Simulation summary

Calculations on a (1 0 0)-oriented surface of Ag2ZnSiO4 (No. 82) (12.4 Å thick film) with r²SCAN yield an ionization potential (IP) of 6.47 eV. With PBEsol, we obtain for an ultrathin sheet of ZrS3 an ionization potential (IP) of 5.93 eV. With r²SCAN, we obtain for a (0001)-oriented surface of CdO (No. 194) (4.7 Å thick film) an ionization potential (IP) of 5.51 eV. With LAK, we obtain for a sheet of SnBiSbTe4 (P2/m) (2 layers) an ionization potential (IP) of 4.71 eV. With r²SCAN, we obtain for a (1 0 0)-oriented surface of LiVF6 (No. 12) (11.3 Å thick film) an ionization potential (IP) of 10.28 eV. Calculations on an ultrathin sheet of Mo2SSeTe2 (No. 12) (1-layer) with rev-vdW-DF2 (remark: doubtful) yield an ionization potential (IP) of 5.91 eV. With HSE06, we obtain for a (1 1 0)-oriented surface of ScTaCo2Bi2 (No. 31) (7.7 Å thick film) an ionization potential (IP) of 4.06 eV. With LDA, we obtain for a (3 1 1)-oriented surface of alpha-Sn (No. 227) (H-terminated 9.9 Å slab) an ionization potential (IP) of 4.77 eV. Calculations on a (11-20)-oriented surface of K2CuIrH6 (No. 164) (5.6 Å thick film) with HSE06 yield an ionization potential (IP) of 4.13 eV. Calculations on a sheet of Pt3S2Te3Se with HSE06 (remark: doubtful) yield an ionization potential (IP) of 5.32 eV. With SCAN+rVV10, we obtain for a (1 0 0)-oriented surface of Sr2MgSb2 (No. 36) (4.7 Å thick film) an ionization potential (IP) of 3.84 eV. Calculations on a sheet of W2SeTe3 (Pmc21) (3 layers) with r2SCAN+rVV10 (remark: doubtful) yield an ionization potential (IP) of 4.32 eV. With r²SCAN, we obtain for a (1 0 0)-oriented surface of SrAu2SnS4 (No. 23) (16.2 Å thick film) an ionization potential (IP) of 5.82 eV. With r²SCAN, we obtain for the (001) surface of LuVO4 (P2/c) (10.1 Å film) an ionization potential (IP) of 7.62 eV. Calculations on a (11-20)-oriented surface of SrTa2O6 (No. 162) (10.6 Å thick film) with HSEsol+SOC yield an ionization potential (IP) of 8.72 eV. With HSE06, we obtain for a (1 1 0)-oriented surface of LaPtAs (No. 109) (7.4 Å thick film) an ionization potential (IP) of 3.76 eV. Calculations on an ultrathin sheet of NiS2 (No. 14) (layer count 2) with rVV10 yield an ionization potential (IP) of 5.21 eV. With r2SCAN+D3(BJ)-ATM, we obtain for a (1 0 0)-oriented surface of MgCd4S3Te2 (No. 119) (4.3 Å thick film) an ionization potential (IP) of 5.67 eV. With PBEsol, we obtain for a (1 1 1)-oriented surface of Rb2PoBr6 (No. 225) (12.5 Å thick film) an ionization potential (IP) of 6.42 eV. With HSE06, we obtain for the (001) surface of ScGa2AlO6 (C2/c) (7.7 Å film) an ionization potential (IP) of 7.49 eV. Calculations on a (1 0 0)-oriented surface of Si2CGe (No. 42) (12.2 Å thick film) with PBEsol yield an ionization potential (IP) of 4.81 eV. Calculations on an ultrathin sheet of CuAsO2 (No. 2) (1-layer) with MS1 yield an ionization potential (IP) of 4.45 eV. With r²SCAN, we obtain for a neutral Zn-on-Sn antisite (site 2 of 4) in a sheet of MgSn4ZnO6 (36-atom cell) (remark: doubtful) an ionization potential (IP) of 5.31 eV. Calculations on a (1 0 0)-oriented surface of Ag2CdGeS4 (No. 121) (13.9 Å thick film) with r²SCAN yield an ionization potential (IP) of 6.34 eV. Calculations on a (1 0 0)-oriented surface of Al4PAs2Sb (No. 121) (5.7 Å thick film) with HSE06 yield an ionization potential (IP) of 5.81 eV. With PBEsol+D3, we obtain for the (100) surface of LiSrBi (P4/nmm) (9.6 Å film) an ionization potential (IP) of 3.30 eV. With r²SCAN, we obtain for a (0 0 1)-oriented surface of Fe2GeO5 (No. 63) (14.2 Å thick film) an ionization potential (IP) of 6.46 eV. Calculations on a (0 1 0)-oriented surface of K4ThO4 (No. 12) (3.7 Å thick film) with r2SCAN+D3(BJ) yield an ionization potential (IP) of 2.55 eV. Calculations on a (0 0 1)-oriented surface of CsAuSe3 (No. 15) (14.1 Å thick film) with HISS+SOC yield an ionization potential (IP) of 5.73 eV. With r²SCAN, we obtain for a (0 0 1)-oriented surface of trirutile-type MgBi2O6 (14.7 Å thick film) an ionization potential (IP) of 6.90 eV. With HSE12s, we obtain for a neutral yttrium monovacancy (VY) in a sheet of YInI6 (32-site supercell) an ionization potential (IP) of 6.98 eV. With HSE06, we obtain for the (010) surface of KBr2 (C2/m) (7.4 Å film) an ionization potential (IP) of 6.60 eV.